compound; case; method; remark; frozen-atom removal energy (to take neutral Br far away with every atom frozen) [eV]
initially clean Si(100)-p(2×2) (asymmetric dimers) with 5.1 HBr/nm² added; recoil ejection of Br from the surface, bromine at the very top of the slab, attached through 1 Br–Si bond, recoiling perpendicularly outward, 0 K, 1.18 nm² cell; r2SCAN+rVV10 on r2SCAN geometries; the same calculation in r2SCAN missed its lab check on differences between elements' cohesive energies; 3.83